First-principles data

the gas-phase dissociative ionization e⁻ + GeHF → GeH + F⁺ + 2 e⁻
functional: PBE0-D3(BJ)//ωB97X-D3(BJ)
remark: not checked against measurements
0 K thermochemical threshold energy: 22.59 eV

Cl on the Ni site at the Σ3 (112)[1-10] symmetric tilt grain boundary of CsCl-type NiAl, solute coverage 1.24 atoms/nm²
functional: r2SCAN
remark: not checked against measurements
E_seg (best site, relative to the matching site in bulk NiAl, negative if bound): -0.62 eV

a-SiO2 with a low mass density, one Ar atom, deepest energy well in a single cell, centered 3.39 Å from the closest atom of the undisturbed matrix, with a closest contact of 3.40 Å between Ar and O
functional: PBE0-D3(BJ) on r2SCAN+rVV10 geometries
remark: not checked against measurements; the glass is a bond-switching model
binding energy of the dissolved species in the host (free gas as zero, negative if bound): -0.22 eV

reaction N(CH3)2* + HI* → HN(CH3)2* + I* on W(110)
functional: rev-vdW-DF2
remark: not checked against measurements
reaction energy with each species adsorbed separately: -1.66 eV